Calculated properties

monoclinic ordered Hf₀.₂₅Ti₀.₇₅Se₂ (No. 12), P = 1.5 GPa / GGA-PBEsol / N(E) within ~0.4 eV of EF: 0.304 states/eV per atom
monoclinic Ag₂GeS₃ (No. 8) / rVV10 / N(E) within ~0.4 eV of EF: 0.405 states/eV per atom
rhombohedral RuCoNi₂Si₈ (No. 166), P = 12 GPa / HISS / N(E) within ~0.4 eV of EF: 0.179 states/eV per atom
monoclinic Zr₅NbC₅ (No. 12), +1.5% axial strain along [001] at fixed cross-section / GGA-PBEsol / N(E) within ~0.4 eV of EF: 0.336 states/eV per atom / E(ε) − E(0): 3.758 meV/atom / applied uniaxial stress (σ > 0 for tension): 5.854 GPa
orthorhombic CoPd₂ (No. 71), magnetic ordering: 90° spiral / LDA / N(E) within ~0.4 eV of EF: 1.280 states/eV per atom / largest local magnetic moment (spin contribution): 2.024 μB
rhombohedral TaNb₅C₆ (No. 146), using the TaNb₅N₆ cell parameters / LDA / N(E) within ~0.4 eV of EF: 0.630 states/eV per atom
La2SbSe (Fd-3m), +2.4% biaxial strain in the (001) plane, other dimensions held / GGA-PBEsol / N(E) within ~0.4 eV of EF: 0.479 states/eV per atom / E(ε) − E(0): 17.81 meV/atom / half-trace of the in-plane stress tensor (compression negative): 3.689 GPa
orthorhombic Hf₂IrPtCu₂Al₂ (No. 42) / r²SCAN / N(E) within ~0.4 eV of EF: 0.415 states/eV per atom / energy difference ΔE with respect to the P4̄m2 ordered configuration: 89.87 meV/atom
TaSn3S2Se6 (P3m1), at 4.5 GPa / r²SCAN / N(E) within ~0.4 eV of EF: 0.181 states/eV per atom
cubic W₄Ta₃Mo₉ (No. 221) / GGA-PBEsol / N(E) within ~0.4 eV of EF: 0.446 states/eV per atom
cubic Y₄Ir₇Pb₆ (No. 229), +1% axial strain along [001] at fixed cross-section / GGA-PBEsol / N(E) within ~0.4 eV of EF: 0.415 states/eV per atom / E(ε) − E(0): 1.515 meV/atom / applied uniaxial stress (σ > 0 for tension): 2.349 GPa
MoReS2Te2 (Cm), +3.6% shear strain between [001] and [010] / optB88-vdW / N(E) within ~0.4 eV of EF: 0.270 states/eV per atom
orthorhombic Cu₅In₂ (No. 66), using the Ag₅In₂ cell parameters / r2SCAN+rVV10 (remark: doubtful: a control may not isolate what it is meant to, or may not be quite as described) / N(E) within ~0.4 eV of EF: 0.349 states/eV per atom
orthorhombic TiCoSi (No. 62) / GGA-PBEsol / N(E) within ~0.4 eV of EF: 0.766 states/eV per atom
monoclinic Pt₂BiN₃ (No. 4) / HSE / N(E) within ~0.4 eV of EF: 0.108 states/eV per atom
orthorhombic LiMnSbO (No. 51), using the LiMnAsO cell parameters / r²SCAN / N(E) within ~0.4 eV of EF: 0.160 states/eV per atom / largest local magnetic moment (spin contribution): 3.056 μB